First-principles data

α-cristobalite SiO2(101) surface with 4.9 single silanol groups/nm², reaction O-SiH2(NEt2)* + H2O → O-SiH(NEt2)(OH)* + H2 (co-reactant's ligand exchange; following O-H* + SiH2(NEt2)2 → O-SiH2(NEt2)* + HNEt2; the grafted Si is bonded to one O of the surface), 1.63 nm² supercell by RPBE//r2SCAN+rVV10 (remark: not checked against measurements) => energy change on reactant adsorption (adsorbed minus separated) -0.33 eV, overall reaction energy ΔE (isolated reactants → isolated products) -0.76 eV, final-state energy with the by-product desorbed, referenced to the isolated reactants (best site found) -0.97 eV, pre-desorption reaction energy E_rxn (vs. separated reactants) 0.07 eV
clean 2×1-reconstructed Si(001), reaction Al(CH3)3(g) → Al(CH3)2* + CH3* (dissociative adsorption; the two halves go to neighbouring atoms of two dimers in one row) at whichever two nearby dimer atoms give the lowest path (bare Si and bare Si), 2.36 nm² supercell by r2SCAN+rVV10 (remark: not checked against measurements) => energy change on reactant adsorption (adsorbed minus separated) -0.94 eV, ΔE_rxn relative to the separated reactants, best site found -2.77 eV